Calculated properties

compound	symmetry	system	theory	remark	result
rhombohedral Sc₃HfC₂	R-3m, No. 166	-	r2SCAN, for the best-conducting or the mean polarisation	above a zero of ε1 at 1.11 eV that is too damped to count	lowest plasmon energy for the electric field along the most conductive direction or averaged over directions 15.09 eV
BaPtIn2	Cmcm	wavelength: 633, thickness: 10	DFT (PBE)	-	minimum ħω_p over polarizations 3.58 eV; lowest plasmon energy ħω_pl 10.41 eV; transparency bandwidth above the lowest plasmon energy 2.98 eV; reflectance at 633 nm 55 %; Q_LSP (−ε′/ε″) at 633 nm 0.13; lightness index L* 79